First-principles data

compound, space group, system, theory, result
CaSi, -, "(100) film, about 11 Å thick, with Sr for the outermost Ca", PBEsol, average nearest-neighbour interatomic distance 2.725 angstrom; thickness excluding van der Waals radii 9.460 angstrom; distance from a substituted site to the nearest host atom in the film 3.076 angstrom
(100) As1 Co1 P1 surface, "P21, #4", 10.4 Å film, PBE, average nearest-neighbour interatomic distance 2.251 angstrom; distance between the top and bottom atomic planes of the slab 8.772 angstrom; shortest interatomic distance 2.174 angstrom
(110) antifluorite Li2Se surface, -, 12.8 Å film, r2SCAN, average nearest-neighbour interatomic distance 2.543 angstrom; distance between the top and bottom atomic planes of the slab 10.52 angstrom
(11-20) Lu1 Ru1 S2 surface, "R-3m, #166", 3.9 Å film, PBE, average nearest-neighbour interatomic distance 2.420 angstrom; distance between the top and bottom atomic planes of the slab 2.260 angstrom; shortest interatomic distance 2.379 angstrom
(010) Ge1 Si1 W1 surface, "Cmcm, #63", 12.1 Å film, PBE, average nearest-neighbour interatomic distance 2.606 angstrom; distance between the top and bottom atomic planes of the slab 11.30 angstrom; shortest interatomic distance 2.488 angstrom
(100) tetragonal rutile SnO2 surface, -, 4.8 Å film, PBEsol, average nearest-neighbour interatomic distance 2.010 angstrom; distance between the top and bottom atomic planes of the slab 4.444 angstrom; shortest interatomic distance 2.004 angstrom
(010) C1 N2 Ta2 W1 surface, "Amm2, #38", 4.6 Å film, PBE, average nearest-neighbour interatomic distance 2.006 angstrom; distance between the top and bottom atomic planes of the slab 3.494 angstrom; shortest interatomic distance 1.980 angstrom
Hf2 Se3 Te1, "Cm, #8", "freestanding sheet, 1 layer", PBE+D3(BJ), average nearest-neighbour interatomic distance 2.703 angstrom; thickness excluding van der Waals radii 3.439 angstrom; lattice constant a 3.768 angstrom; unit-cell parameter b 6.535 angstrom
α-AgF2, -, "freestanding sheet, 1 layer", PBE+D3(BJ), average nearest-neighbour interatomic distance 2.101 angstrom; thickness excluding van der Waals radii 1.834 angstrom; lattice constant a 3.951 angstrom; unit-cell parameter b 5.981 angstrom
TiWCN, P3m1, "(11-20) surface, 4.3 Å film", LDA, average nearest-neighbour interatomic distance 2.013 angstrom; distance between the top and bottom atomic planes of the slab 2.701 angstrom; shortest interatomic distance 1.954 angstrom
Mo3TlSe3, P63/m, "(0001) surface, 6.7 Å film", PBEsol, average nearest-neighbour interatomic distance 2.644 angstrom; distance between the top and bottom atomic planes of the slab 4.513 angstrom; shortest interatomic distance 2.458 angstrom
InGaAlAs3, P3m1, "(11-20) surface, 6.2 Å film", PBEsol, average nearest-neighbour interatomic distance 2.476 angstrom; distance between the top and bottom atomic planes of the slab 4.872 angstrom; shortest interatomic distance 2.427 angstrom